Computed values

- polar orthorhombic (Pca21) Hf0.5Zr0.5O2 with Gd on 6.25% of the cation sites and compensating vacancies on 1.56% of the O sites, (001) film at +1% biaxial strain, one quasi-random Hf15Zr15Gd2O63 cell, single domain, axis 1 the long one and 3 along the polarization as counted from fluorite: r²SCAN (remark: not checked against measurements) piezoelectric stress coefficient e33 -1.63 C/m², piezoelectric stress coefficient e31 -2.28 C/m², piezoelectric stress coefficient e32 -1.74 C/m², piezoelectric stress coefficient e15 -0.42 C/m², piezoelectric stress coefficient e24 0.55 C/m²
- Pca2_1 ZrO2:(La,Y) with 3.12% La and 3.12% Y on the cation sublattice and 1.56% charge-compensating V_O on the O sublattice, stress-free, one Zr30LaYO63 SQS, monodomain, 1 = long axis, 3 = polarization direction with fluorite as the nonpolar reference: GGA-PBEsol (remark: not checked against measurements) piezoelectric stress coefficient e33 -1.60 C/m², piezoelectric stress coefficient e31 -1.36 C/m², piezoelectric stress coefficient e32 -1.87 C/m², piezoelectric stress coefficient e15 -0.22 C/m², piezoelectric stress coefficient e24 0.72 C/m²
- wurtzite AlN with 8.33% Sr and 8.33% Hf on the cation sublattice, stress-free, Al40Sr4Hf4N48 SQS supercell, one configuration, monodomain: HSE06 (remark: not checked against measurements) piezoelectric stress coefficient e33 1.49 C/m², piezoelectric stress coefficient e31 -0.58 C/m², piezoelectric stress coefficient e15 -0.37 C/m², e31,eff of a substrate-clamped thin film -1.15 C/m²
- Pca2₁ HfO2 with 12.5% Tb on cation sites, compensated by vacancies on 3.12% of O sites, stress-free, one Hf28Tb4O62 SQS, monodomain, 1 = long axis, 3 = polarization direction with fluorite as the nonpolar reference: r²SCAN (remark: not checked against measurements) piezoelectric stress coefficient e33 -0.74 C/m², piezoelectric stress coefficient e31 -0.68 C/m², piezoelectric stress coefficient e32 -1.08 C/m², piezoelectric stress coefficient e15 0.07 C/m², piezoelectric stress coefficient e24 0.63 C/m²
- wurtzite Al0.67Sc0.33N with 8.33% Ca and 8.33% Hf on the cation sublattice, stress-free, Al24Sc16Hf4Ca4N48 SQS supercell, one configuration, monodomain: LDA (remark: not checked against measurements; functionals disagree widely) piezoelectric stress coefficient e33 4.54 C/m²
- defective WZ Ga0.75Sc0.25N ([V_cation] = 2.08% of cation sites, [V_N] = 2.08% of N sites, mutually compensating), stress-free, Ga35Sc12N47 SQS supercell, one configuration, monodomain: GGA-PBEsol (remark: not checked against measurements) piezoelectric stress coefficient e33 1.36 C/m², piezoelectric stress coefficient e31 -0.38 C/m², piezoelectric stress coefficient e15 -0.25 C/m², e31,eff of a substrate-clamped thin film -0.94 C/m²
- polar orthorhombic (Pca21) Hf0.5Zr0.5O2 with La on 6.25% of the cation sites, Ti on 3.12% of the cation sites and compensating vacancies on 1.56% of the O sites, stress-free, one quasi-random Zr15Hf14La2TiO63 cell, single domain, axis 1 the long one and 3 along the polarization as counted from fluorite: r2SCAN+rVV10 (remark: not checked against measurements) piezoelectric stress coefficient e33 -1.63 C/m², piezoelectric stress coefficient e31 -1.76 C/m², piezoelectric stress coefficient e32 -1.77 C/m², piezoelectric stress coefficient e15 -0.32 C/m², piezoelectric stress coefficient e24 0.67 C/m²
- La,Ta-codoped polar orthorhombic ZrO2 (Pca2₁) with 6.25% La and 6.25% Ta on the cation sites, single-domain (001) epitaxial film at 0% in-plane biaxial strain, single Zr28La2Ta2O64 SQS, 1 ∥ long axis, 3 ∥ polarization defined relative to the fluorite phase: LDA (remark: not checked against measurements) piezoelectric stress coefficient e33 -1.97 C/m², piezoelectric stress coefficient e31 -1.33 C/m², piezoelectric stress coefficient e32 -1.60 C/m², piezoelectric stress coefficient e15 -0.16 C/m², piezoelectric stress coefficient e24 0.85 C/m²
- In-doped wurtzite Al0.75Sc0.25N with In on 2.08% of cation sites, stress-free, Al35Sc12InN48 SQS supercell, one configuration, monodomain: r2SCAN+rVV10 (remark: not checked against measurements) piezoelectric stress coefficient e33 2.16 C/m², piezoelectric stress coefficient e31 -0.71 C/m², piezoelectric stress coefficient e15 -0.28 C/m², e31,eff of a substrate-clamped thin film -1.81 C/m²
- Pca2₁ HfO2 with 6.25% Bi on cation sites, compensated by vacancies on 1.56% of O sites, stress-free, one Hf30Bi2O63 SQS, monodomain, 1 = long axis, 3 = polarization direction with fluorite as the nonpolar reference: LDA (remark: not checked against measurements) piezoelectric stress coefficient e33 -1.40 C/m², piezoelectric stress coefficient e31 -1.40 C/m², piezoelectric stress coefficient e32 -1.43 C/m², piezoelectric stress coefficient e15 -0.21 C/m², piezoelectric stress coefficient e24 0.66 C/m²
- ZrO2 (Pca2₁), coherently strained (101) film, -2% biaxial, single ferroelectric domain, 1-axis long, 3-axis parallel to the fluorite-referenced polarization: r²SCAN (remark: not checked against measurements) piezoelectric stress coefficient e33 -1.81 C/m², piezoelectric stress coefficient e31 -1.74 C/m², piezoelectric stress coefficient e32 -2.35 C/m², piezoelectric stress coefficient e15 -0.29 C/m², piezoelectric stress coefficient e24 0.71 C/m²
- Pca2₁ ZrO2 with 6.25% Sc on cation sites, compensated by vacancies on 1.56% of O sites, single-domain (001) epitaxial film at +2% in-plane biaxial strain, single Zr30Sc2O63 SQS, 1 ∥ long axis, 3 ∥ polarization defined relative to the fluorite phase: r2SCAN+rVV10 (remark: not checked against measurements) piezoelectric stress coefficient e33 -2.05 C/m², piezoelectric stress coefficient e31 -2.68 C/m², piezoelectric stress coefficient e32 -2.00 C/m², piezoelectric stress coefficient e15 -0.49 C/m², piezoelectric stress coefficient e24 0.55 C/m²